Within GGA-PBEsol, a neutral gallium antisite on the arsenic site (GaAs) in ordered Ga0.5Al0.5P0.5As0.5 [Pmm2, no. 25] (32-site supercell) (remark: doubtful) is found to have a net magnetic moment of the simulation cell (spin only) of 0.220 μB and a highest spin moment of any atom of 0.042 μB.
A neutral Cu vacancy (site 1 of 2) in ScCu3In2O6 [C2/m] (36-atom cell) was studied in r²SCAN (remark: doubtful), where its net magnetic moment of the simulation cell (spin only) equals 0.033 μB and its highest spin moment of any atom equals 0.103 μB.
A neutral vacant indium site (VIn) in MgInAlO4 [Imma, no. 74] (28-site supercell) was studied in BLYP, where its net magnetic moment of the simulation cell (spin only) equals 3 μB and its highest spin moment of any atom equals 0.445 μB.
Within GGA-PBEsol, a neutral Co vacancy in CoAl [R-3m] (32-atom cell) (remark: doubtful) is found to have a net magnetic moment of the simulation cell (spin only) of 8.092 μB.
A nitrogen-on-oxygen substitution (NO) in GaAlO3 [R-3, no. 148] (doped with 8.33% nitrogen) was studied in GGA-PBE, where its net magnetic moment of the simulation cell (spin only) equals 1 μB and its highest spin moment of any atom equals 0.273 μB.
Within SCAN, a neutral Cu-on-Se antisite in Cu3BiSe2O8Cl [Pmmn] (30-atom cell) is found to have a net magnetic moment of the simulation cell (spin only) of 5 μB and a highest spin moment of any atom of 0.664 μB.
Al substituting for Zn in K4ZnAsP [R3m] (1 in 4) was studied in r²SCAN+rVV10 (remark: doubtful: the moment doesn't fit the electron count, so bands are partly filled on this k-mesh), where its net magnetic moment of the simulation cell (spin only) equals 0.750 μB and its highest spin moment of any atom equals 0.033 μB.
A mercury-on-gallium substitution (HgGa) in ordered In0.25Ga0.25Al0.5N [Pm, no. 6] (sublattice concentration 1/4) was studied in GGA-PBE, where its net magnetic moment of the simulation cell (spin only) equals 0.926 μB and its highest spin moment of any atom equals 0.158 μB.